Calculated properties

compound; functional; result
R-3m RbLuS2(0001) on Fm-3m CeO2(111); r²SCAN+rVV10 with HSE06 band edges; "ΔEv (RbLuS₂ relative to CeO₂) 2.39 eV; ΔEc (RbLuS₂ relative to CeO₂) 2.15 eV"
In₂O₃ (100) [Ia3̄] deposited on Si₂N₂O (110) [Cmc2₁]; r²SCAN+rVV10 with HSE06 band edges; "ΔEv (In₂O₃ relative to Si₂N₂O) -1.48 eV; ΔEc (In₂O₃ relative to Si₂N₂O) -5.53 eV"